TaNb2MoAl12 (space group Pmmm, no. 47), Ge-for-Al substitution (GeAl) (site 6 of 6), x_Ge = 4.17% / r²SCAN / electronic density of states near the Fermi level (within about 0.4 eV) 0.299 states/eV per atom
ZnSiPAs (space group R3m, no. 160), Bi-for-Zn substitution (BiZn), on 1 of 7 sublattice sites / GGA-PBE / electronic density of states near the Fermi level (within about 0.4 eV) 0.313 states/eV per atom
Ta4W2CN5 (space group Pm, no. 6), O-for-N substitution (ON) (site 5 of 5), on 1 of 10 sublattice sites / GGA-PBEsol / electronic density of states near the Fermi level (within about 0.4 eV) 0.333 states/eV per atom
nickeline (NiAs) (space group P63/mmc), (11-20) surface, 7.3 Å film / LDA / electronic density of states near the Fermi level (within about 0.4 eV) 0.639 states/eV per atom
TaC (space group P63mc) / GGA-PBE / electronic density of states near the Fermi level (within about 0.4 eV) 0.352 states/eV per atom
vanadium(IV) selenide (VSe2), Nb-for-vanadium substitution (Nb_V) in a sheet, +1.5% in-plane biaxial strain, 14.3% Nb doping / GGA-PBEsol (remark: not the ground state) / electronic density of states near the Fermi level (within about 0.4 eV) 0.593 states/eV per atom / spin polarisation of the electronic states near the Fermi level -1.53 %
Co4AgPd3 (space group R-3m, no. 166) / WC / electronic density of states near the Fermi level (within about 0.4 eV) 1.168 states/eV per atom / spin polarisation of the electronic states near the Fermi level -74.41 % / max. atomic spin moment m_s 1.829 Bohr magnetons
BaHg (space group Pm-3m), neutral Ba vacancy, 32-atom cell / GGA-PBEsol / electronic density of states near the Fermi level (within about 0.4 eV) 0.790 states/eV per atom
yttrium monoselenide (YSe) (space group I4/mmm, no. 139), (001) biaxial strain, ε_∥ = -2.4% / LDA / electronic density of states near the Fermi level (within about 0.4 eV) 0.466 states/eV per atom
In2Ga2AsN3 (space group Pm, no. 6) / GGA-PBEsol / electronic density of states near the Fermi level (within about 0.4 eV) 0.118 states/eV per atom / enthalpy of mixing ΔH_mix from the Pmc21 end members InGaN2 and InGaAs2 216.1 meV per atom
Zr3C2(0001) slab (space group R-3c, no. 167), d_slab = 10.7 Å / LDA / electronic density of states near the Fermi level (within about 0.4 eV) 0.751 states/eV per atom
TiNbAlC (space group P-6m2), N substituting for C, 12.5% N / GGA-PBE / electronic density of states near the Fermi level (within about 0.4 eV) 0.374 states/eV per atom
ordered Sn0.125Si0.375Ge0.5 (space group P3m1, no. 156), neutral F at an interstitial site (F_i), supercell of 32 atoms / LDA / electronic density of states near the Fermi level (within about 0.4 eV) 0.080 states/eV per atom
CdI2-type nickel ditelluride, neutral Te on the Ni site (TeNi), supercell of 27 atoms / revPBE (remark: doubtful) / electronic density of states near the Fermi level (within about 0.4 eV) 0.508 states/eV per atom
TaSnS2 (space group P63/mmc, no. 194), neutral interstitial Ta (Ta_i), supercell of 32 atoms / r²SCAN / electronic density of states near the Fermi level (within about 0.4 eV) 0.244 states/eV per atom
W2Ge3 (space group I4/mmm, no. 139), neutral vacancy on the W sublattice (VW), supercell of 25 atoms / PW91 / electronic density of states near the Fermi level (within about 0.4 eV) 0.550 states/eV per atom
TaWSe2Te2 (space group P3m1), under +2% of biaxial strain in the (0001) plane / r2SCAN+rVV10 / electronic density of states near the Fermi level (within about 0.4 eV) 0.388 states/eV per atom
Si4C3Ge (space group Amm2, no. 38), neutral interstitial Ge (Ge_i), supercell of 48 atoms / r2SCAN+rVV10 / electronic density of states near the Fermi level (within about 0.4 eV) 0.073 states/eV per atom
Ti3MoAl8 (space group Imm2, no. 44) / r²SCAN / electronic density of states near the Fermi level (within about 0.4 eV) 0.513 states/eV per atom
L12 scandium trialuminide / LDA / electronic density of states near the Fermi level (within about 0.4 eV) 0.314 states/eV per atom
Nb2N (space group P-3m1) / RPBE / electronic density of states near the Fermi level (within about 0.4 eV) 0.459 states/eV per atom
ThBiSe (space group P4/nmm, no. 129), Y-for-Th substitution (YTh), on 1 of 8 sublattice sites / r²SCAN (remark: doubtful) / electronic density of states near the Fermi level (within about 0.4 eV) 0.481 states/eV per atom
ordered ZrS1.5Se0.5 (space group P3m1, no. 156) / GFN1-xTB (tight binding) (remark: doubtful: it relaxed to a cell whose proportions differ from the given one's by over 8%) / electronic density of states near the Fermi level (within about 0.4 eV) 0.575 states/eV per atom
CuNiAl2 (space group P4/mmm, no. 123) / GGA-PBEsol / electronic density of states near the Fermi level (within about 0.4 eV) 0.251 states/eV per atom